First-principles data

## hydroxylated monoclinic ZrO2(-111), with 4.5 bridging OH per nm², reaction [C2H5O]* + Hf(NMe2)4 → NMe2* + [C2H5O]Hf(NMe2)3 (Hf(NMe2)4 = tetrakis(dimethylamido)hafnium) at a full inhibitor layer of ethanol (bound by EtOH + OH* → C2H5O* + H2O; 4.5 per nm²), 1.33 nm² cell, gas at 10 Pa
transition-state theory on optB88-vdW//r2SCAN+rVV10 results
remark: not checked against measurements; from a constrained structure, not a true saddle; other bonds change too; with estimated vibrations
log10 of the backward rate constant (s⁻¹) at 250 °C: 5.4

## amorphous Al2O3 with 7.2 OH per nm², reaction C3H9OSi* + H2 → C3H10OSi + H* at a full inhibitor layer of chlorotrimethylsilane (bound by SiMe3Cl + H* → SiC3H9* + HCl; 2.7 per nm²), 1.11 nm² cell, gas at 10 Pa
transition-state theory on optB88-vdW//r2SCAN+rVV10 results
remark: r2SCAN+rVV10 missed its lab check on layers' densities and losses; one patch of a glass that a learned potential made; other bonds change too; the slab has a lower form
log10 of the backward rate constant (s⁻¹) at 250 °C: 7.7
Arrhenius activation energy for product desorption into the gas phase at 250 °C: 1.22 eV
log10 of the rate coefficient for desorption of the gaseous product in s⁻¹ at 250 °C: 6.7

## non-crystalline SiO<sub>2</sub> with 4.1 surface OH groups per square nanometer, reaction O-H* + HfCp(NMe2)3 → O-Hf(C5H5)(NMe2)2* + HNMe2 (HfCp(NMe2)3 = (cyclopentadienyl)tris(dimethylamido)hafnium) at a full inhibitor layer of HCOOH (bound by HCOOH + OH* → CHO2* + H2O; 4.1 per nm²), less one molecule per cell,, cell footprint 1.45 nm², gas pressure set to 10 Pa
transition-state theory on optB88-vdW//r2SCAN+rVV10 results
remark: not checked against measurements; from a constrained structure, not a true saddle; one patch of a glass that a learned potential made; other bonds change too; the slab has a lower form; with estimated vibrations
log10 of the backward rate constant (s⁻¹) at 250 °C: 10.0
log10 of the reactive sticking probability at 250 °C: 0.0

## clean W(110), reaction HfCp(NMe2)3 → C11H22HfN3* + H* (by C-H scission; HfCp(NMe2)3 = (cyclopentadienyl)tris(dimethylamido)hafnium) at a full inhibitor layer of aniline (bound by aniline → C6H6N* + ½ H2; 2.0 per nm²), cell footprint 1.48 nm², gas pressure set to 10 Pa
transition-state theory on r2SCAN+rVV10 results
remark: not checked against measurements; with estimated vibrations
log10 of the backward rate constant (s⁻¹) at 250 °C: 5.7
log10 of the reactive sticking probability at 250 °C: -5.3

## clean Ru(0001), reaction Ru(EtCp)2 → C14H17Ru* + H* (by C-H scission; Ru(EtCp)2 = bis(ethylcyclopentadienyl)ruthenium) at a full inhibitor layer of N,N-dimethylaniline (bound by PhNMe2 → C8H10N* + ½ H2; 1.9 per nm²), less one molecule per cell,, cell footprint 1.57 nm², gas pressure set to 10 Pa
transition-state theory on r2SCAN+rVV10 results
remark: not checked against measurements; from a constrained structure, not a true saddle; with estimated vibrations
log10 of the backward rate constant (s⁻¹) at 250 °C: 6.0
log10 of the reactive sticking probability at 250 °C: 0.0

## bare Mo(110), reaction HfCl4 → HfCl3* + Cl* at a full inhibitor layer of butanal (bound by butanal → C4H7O* + ½ H2; 5.9 per nm²), 1.54 nm² cell, gas at 10 Pa
transition-state theory on optB88-vdW//r2SCAN+rVV10 results
remark: not checked against measurements; a product has no bond to the surface, and might desorb; from a constrained structure, not a true saddle; includes a rearrangement of the surface; the top may be a constrained point on the way into the layer; with estimated vibrations
log10 of the backward rate constant (s⁻¹) at 250 °C: -0.5

## non-crystalline HfO<sub>2</sub> with 6.7 surface OH groups per square nanometer, reaction [C6H13S]* + HfCl4 → Cl* + [C6H13S]HfCl3 at a full inhibitor layer of hexanethiol (bound by HexSH + OH* → C6H13S* + H2O; 4.2 per nm²), cell footprint 1.19 nm², gas pressure set to 10 Pa
transition-state theory on ωB97M-V//r2SCAN+rVV10 results
remark: not checked against measurements; from a constrained structure, not a true saddle; in the adsorbed product the ligand only bridges to the surface; one patch of a glass that a learned potential made; other bonds change too; the top may be a constrained point on the way into the layer; with estimated vibrations
log10 of the backward rate constant (s⁻¹) at 250 °C: 5.9

## bare TiN(100), reaction [C2H3O2]* + Mo(C6H6)2 → [C2H3O2]Mo(C6H6)* + C6H6 at a full inhibitor layer of acetic acid (bound by AcOH → C2H3O2* + ½ H2; 5.6 per nm²), less one molecule per cell,, 1.78 nm² cell, gas at 10 Pa
transition-state theory on r2SCAN+rVV10 results
remark: not checked against measurements; from a constrained structure, not a true saddle; its electronic state is in doubt; with estimated vibrations
log10 of the backward rate constant (s⁻¹) at 250 °C: -23.2

## a-Si<sub>3</sub>N<sub>4</sub> slab terminated by NH<sub>2</sub> (4.3 nm⁻²) and NH (4.3 nm⁻²), reaction N-H* + Ru(EtCp)2 → N-Ru(EtCp)* + EtCpH (Ru(EtCp)2 = bis(ethylcyclopentadienyl)ruthenium) at a full inhibitor layer of HCOOH (bound by HCOOH + NH2* → CHO2* + NH3; 4.3 per nm²), less one molecule per cell,, cell footprint 1.16 nm², gas pressure set to 10 Pa
transition-state theory on rev-vdW-DF2//r2SCAN+rVV10 results
remark: not checked against measurements; an unconfirmed saddle; its edge-sharing tetrahedra may be unusually reactive; one patch of a glass that a learned potential made; the slab has a lower form; with estimated vibrations
log10 of the backward rate constant (s⁻¹) at 250 °C: 3.5
log10 of the reactive sticking probability at 250 °C: -24.6

## Cu<sub>2</sub>O(100) surface bearing 5.6 bridging OH groups per nm², representing the native oxide of copper, reaction [C2H3O2]* + Hf(NMe2)4 → NMe2* + [C2H3O2]Hf(NMe2)3* (Hf(NMe2)4 = tetrakis(dimethylamido)hafnium) at a full inhibitor layer of acetic acid (bound by AcOH + OH* → C2H3O2* + H2O; 5.6 per nm²), cell footprint 1.43 nm², gas pressure set to 10 Pa
transition-state theory on r2SCAN+rVV10 results
remark: not checked against measurements; an unconfirmed saddle; in the adsorbed product the ligand only bridges to the surface; with estimated vibrations
log10 of the backward rate constant (s⁻¹) at 250 °C: 4.1

## non-crystalline Ta<sub>2</sub>O<sub>5</sub> with 4.7 surface OH groups per square nanometer, reaction O-H* + MoCl5 → O-MoCl4* + HCl, cell footprint 1.27 nm², gas pressure set to 10 Pa
transition-state theory on r2SCAN+rVV10 results
remark: this method missed its lab check on sticking probabilities; a higher saddle may lie on the way; one patch of a glass that a learned potential made; other bonds change too; the slab has a lower form; with estimated vibrations
log10 of the backward rate constant (s⁻¹) at 250 °C: 12.5
log10 of the reactive sticking probability at 250 °C: 0.0

## clean Cu(111), reaction [C4H9O3P]H* + Hf(NEtMe)4 → [C4H9O3P]Hf(NEtMe)3* + HNEtMe (Hf(NEtMe)4 = tetrakis(ethylmethylamido)hafnium) at a full inhibitor layer of butylphosphonic acid (bound by BuPO3H2 → PC4H10O3* + ½ H2; 5.4 per nm²), less one molecule per cell,, cell footprint 1.48 nm², gas pressure set to 10 Pa
transition-state theory on r2SCAN+rVV10 results
remark: not checked against measurements; a chelated product may be lower; a product has no bond to the surface, and might desorb; an unconfirmed saddle; the reference layer relaxed to a lower form; with estimated vibrations
log10 of the backward rate constant (s⁻¹) at 250 °C: 2.6